Simulation summary

Q: What does r²SCAN give for LaInGaSn (space group Pmmm)?
A: The ε1 at 633 nm is -20 and the ε2 at 633 nm is 24.

Q: What does r²SCAN give for PtLa4S7 (space group C2/m, No. 12)?
A: The ε1 at 633 nm is 7.0 and the ε2 at 633 nm is 1.0.

Q: What does r²SCAN give for Pt3RhCa2Si4 (space group P-4m2, No. 115)?
A: The ε1 at 633 nm is -5.3 and the ε2 at 633 nm is 16.

Task: estimate the r2SCAN+rVV10 result for BaAsN (space group C2/m, No. 12).
Answer: ε1 at 633 nm 3.1 and ε2 at 633 nm 3.4

Q: What does r²SCAN give for Al7Pd4Ca3 (space group C2/m, No. 12)?
A: The ε1 at 633 nm is -12 and the ε2 at 633 nm is 18.

Q: What does r²SCAN give for SnIn2Mg5 (space group Immm, No. 71)?
A: The ε1 at 633 nm is -29 and the ε2 at 633 nm is 28.

Q: What does r²SCAN give for InCu2Mg2Sc5 (space group P4/mbm, No. 127)?
A: The ε1 at 633 nm is -1.2 and the ε2 at 633 nm is 16.

Task: estimate the r²SCAN result for Zn2AgZr (space group Cmcm, No. 63).
Answer: ε1 at 633 nm -1.4 and ε2 at 633 nm 20

Task: estimate the r²SCAN result for Mo7Nb3 (space group C2/m, No. 12).
Answer: ε1 at 633 nm -1.6 and ε2 at 633 nm 26

Task: estimate the r²SCAN result for Zn12La (space group I4/mmm, No. 139).
Answer: ε1 at 633 nm -12 and ε2 at 633 nm 45

Q: What does r²SCAN give for La2ScAg (space group Imm2)?
A: The ε1 at 633 nm is -8.2 and the ε2 at 633 nm is 19.

Q: What does r2SCAN+rVV10 give for SrPtSb (space group I41md)?
A: The ε1 at 633 nm is -2.6 and the ε2 at 633 nm is 14.

Q: What does r²SCAN give for Ti6MnTe2 (space group P-62m)?
A: The ε1 at 633 nm is -1.1 and the ε2 at 633 nm is 22.

Q: What does r²SCAN give for MoTa8 (space group I4/mmm, No. 139)?
A: The ε1 at 633 nm is -1.7 and the ε2 at 633 nm is 11.

Q: What does r²SCAN give for ZnIrRhSc (space group Pmmm, No. 47)?
A: The ε1 at 633 nm is 4.7 and the ε2 at 633 nm is 19.

Task: estimate the r2SCAN+rVV10 result for InAc2CaN (space group P4/mmm, No. 123).
Answer: ε1 at 633 nm 5.2 and ε2 at 633 nm 16